DFT results

We ran r²SCAN on Cu17Mg7O24 in Pmm2, #25 and found that its theoretical density is 5.67 g cm⁻³.
When SnBiP2 in R-3m, #166 is calculated with r²SCAN, the Sn 5s orbital occupancy per atom is 1.5, the Sn 5s-band center vs. EF (occupied states) is -6.98 eV, the Sn 5p orbital occupancy per atom is 2.1, the Bi 6s orbital occupancy per atom is 1.9, the Bi 6s-band center vs. EF (occupied states) is -10.83 eV and the Bi 6p orbital occupancy per atom is 2.6.
When Rb3Eu(PO4)2 in P-3m1, #164 is calculated with r²SCAN, the formation energy relative to the convex hull is 0.0 meV atom⁻¹, the cohesion energy is 5.08 eV atom⁻¹ and the theoretical density is 4.27 g cm⁻³.
When SrCu4Au8 in I4/mmm, #139 is calculated with r²SCAN, the modulus of the copper nuclear quadrupole coupling e²Qq/h is 15.4 MHz and the highest pure quadrupole resonance frequency of copper is 8.17 MHz.
When Hf5TaFe6 in Cmmm, #65 is calculated with r²SCAN, the average partial charge on hafnium by Bader partitioning is 1.28 e, the average partial charge on tantalum by Bader partitioning is 0.72 e and the average partial charge on iron by Bader partitioning is -1.19 e.
We ran r²SCAN on BaMgZn2Ge2 in P-3m1, #164 and found that its absorption cross section per unit volume of a small sphere in water from 400 to 700 nm is 9.0 μm²/μm³ and its absorption cross section per unit volume of a small sphere in water from 700 to 1350 nm is 3.9 μm²/μm³.
When Sr2Ca2Co3FeO12 in Pm, #6 is calculated with HSE06, the largest sphere-integrated Fe moment magnitude is 3.44 μ_B, the largest sphere-integrated Co moment magnitude is 2.63 μ_B and the largest sphere-integrated O moment magnitude is 0.21 μ_B.
When BaCoGe in P4/nmm, #129 is calculated with r2SCAN+rVV10, the logarithmic volume derivative of the magnetic moment is 0.49 and the bulk modulus (K) is 23.4 GPa.
When Au2NiAl in P4mm is calculated with r²SCAN, the modulus of the aluminum nuclear quadrupole coupling e²Qq/h is 2.94 MHz and the highest pure quadrupole resonance frequency of aluminum is 0.883 MHz.
We ran r²SCAN on Y2Pd3CuAl4 in P-4m2, #115 and found that its E_form is -0.78 eV atom⁻¹.
We ran r2SCAN+U on Cu4CoBr6F in Cm and found that its E_form is -0.55 eV atom⁻¹.
When Nb4Cr3Ru in Pmmm, #47 is calculated with r²SCAN, the m(Ru) is 0.06 μ_B.
When CsCuH2F8 in C2/m is calculated with r2SCAN + spin-orbit coupling, the r2SCAN band gap with spin-orbit coupling is 1.13 eV.
When ScPtAu2 in I4/mmm, #139 is calculated with r²SCAN, the Sc 3d partial density of states at the Fermi level per eV per Sc atom is 0.42, the Pt 5d partial density of states at the Fermi level per eV per Pt atom is 0.15 and the Au 5d partial density of states at the Fermi level per eV per Au atom is 0.13.
When AgAsS in Pnma, #62 is calculated with r²SCAN, the 44 component of the elastic stiffness tensor in Voigt notation is 20.3 GPa, the 55 component of the elastic stiffness tensor in Voigt notation is 21.4 GPa and the 66 component of the elastic stiffness tensor in Voigt notation is 4.2 GPa.
When Cs3CrF7 in Pbam, #55 is calculated with r2SCAN+U, the shortest Cr–F distance is 1.83 Å and the shortest Cs–F distance is 2.99 Å.
When K3Ag2Zr4F23 in P2_1/c, #14 is calculated with r²SCAN, the magnetization M is 0.06 μ_B/atom.
When Cs2LiWF6 in Pmmn, #59 is calculated with r2SCAN+U, the magnetization M is 0.30 μ_B/atom.
When Sc4Pt2Al in R-3m, #166 is calculated with r²SCAN, the R(450 nm) is 37 %, the R(550 nm) is 42 %, the R(633 nm) is 47 % and the R(650 nm) is 47 %.
We ran r²SCAN on LaRhSiN in P4/nmm, #129 and found that its shortest Si–N distance is 1.76 Å, its shortest Rh–Si distance is 2.36 Å and its shortest La–N distance is 2.43 Å.
When Sr2LaY in P4mm, #99 is calculated with r²SCAN, the shortest La–Y distance is 3.63 Å and the nearest-neighbour Sr–Sr distance is 3.92 Å.
When Ba3Sc2ZrO9 in P-3m1, #164 is calculated with r²SCAN, the modulus of rigidity is 69.0 GPa, the E-modulus is 177 GPa, the Poisson coefficient is 0.28, the theoretical density is 5.54 g cm⁻³, the bulk modulus (K) is 136 GPa and the elastic anisotropy index Aᵁ is 0.24.
We ran r2SCAN+rVV10 on C7H4N2O2Se in P2_1, #4 and found that its electron effective mass along [010] is 7.5 m₀ and its conduction-band effective mass at 2° from the a axis is 22 m₀.
We ran r²SCAN on Sr2AlH7 in C2/c and found that its Al 3p orbital occupancy per atom is 2.3, its aluminum 3p band centre (filled states only, valence band top at zero) is -3.09 eV, its H 1s orbital occupancy per atom is 1.4 and its hydrogen 1s band centre (filled states only, valence band top at zero) is -2.08 eV.
We ran r2SCAN+U+rVV10 on PbFeBrCl4 in P-1 and found that its shortest Fe–Cl distance is 2.18 Å and its shortest Pb–Br distance is 2.85 Å.
We ran r²SCAN on YScSe3 in Pnma, #62 and found that its average partial charge on yttrium by Bader partitioning is 1.99 e, its average partial charge on scandium by Bader partitioning is 1.80 e and its average partial charge on selenium by Bader partitioning is -1.26 e.
We ran r²SCAN on Pd2Pt9Ag in P4/mmm, #123 and found that its Pd 4d partial density of states at the Fermi level per eV per Pd atom is 1.64, its Pt 5d partial density of states at the Fermi level per eV per Pt atom is 1.40 and its Ag 4d partial density of states at the Fermi level per eV per Ag atom is 0.17.
We ran HSE06 on Ba3(BO3)As in P6_3/mmc, #194 and found that its computed smallest direct band-gap energy Eg,dir is 2.48 eV and its computed band gap with SOC is 2.29 eV.
We ran r2SCAN+rVV10 on Cs2HfI5Cl in I4mm, #107 and found that its modulus of the hafnium nuclear quadrupole coupling e²Qq/h is 969 MHz, its highest pure quadrupole resonance frequency of hafnium is 208 MHz, its principal component of the electric field gradient at the chlorine site is 4.91 ×10²¹ V/m², its Cl-site field-gradient asymmetry parameter is 0.00, its modulus of the chlorine nuclear quadrupole coupling e²Qq/h is 9.69 MHz and its highest pure quadrupole resonance frequency of chlorine is 4.85 MHz.
When TaIrPd in Cmcm, #63 is calculated with r²SCAN, the Ta 5d orbital occupancy per atom is 3.8, the Ta 5d-band center vs. EF (occupied states) is -3.35 eV, the Ir 5d orbital occupancy per atom is 7.9, the Ir 5d-band center vs. EF (occupied states) is -3.53 eV, the Pd 4d orbital occupancy per atom is 9.2 and the Pd 4d-band center vs. EF (occupied states) is -3.40 eV.
We ran r²SCAN on AgInCr4S8 in F-43m and found that its bulk-to-shear modulus ratio is 2.53, its longitudinal wave speed cL is 5.64 km s⁻¹, its speed of sound (transverse waves) is 2.87 km s⁻¹, its average acoustic velocity is 3.21 km s⁻¹, its θ_Debye is 357 K and its minimum lattice thermal conductivity is 0.88 W m-1 K-1.
When La6Bi3AsTe2 in C2/m, #12 is calculated with r2SCAN+rVV10, the ρλ along the worst axis is 32.6 ×10⁻¹⁶ Ω m².